HSE06 run on 4H-SiC, substitutional Cu impurity at the Si site, most stable geometry for each charge state (remark: a doubtful electronic state; it may have changed its form; not checked against measurements) finished: Fermi level above E_V at which the stable charge state changes between -1 and -2, with +2% biaxial strain in the (001) plane = 1.685 eV